DFT results

r2SCAN ΔSCF gives an O atom (neighbours Zn at 1.98 Å (which has 3 O), Zn at 2.04 Å (4 O), In at 2.13 Å (6 O), In at 2.14 Å (5 O); 2.67 Å from the defect) at an O vacancy holding one H (charge +1; as H on metal; the missing O was bonded to 2 In, 1 Ga and 1 Zn; nearest metals Ga at 1.7 Å, Zn at 2.0 Å, In at 2.6 Å, In at 2.9 Å and Ga at 3.2 Å) in low-density a-InGaZnO<sub>4</sub> (ρ = 5.53 g/cm³) (remark: not checked against measurements; a learned potential made the glass; without the cell's charged background, about 0.2 eV higher per unit of positive charge) a core-level O 1s binding-energy shift (relative to its element's mean in the defect-free film) of 0.23 eV.